At the r2SCAN level, rhombohedral LiBiO2 (space group R-3m, rhombohedral) shows a hole eff. mass (directional harmonic avg.) of 1.215 m0.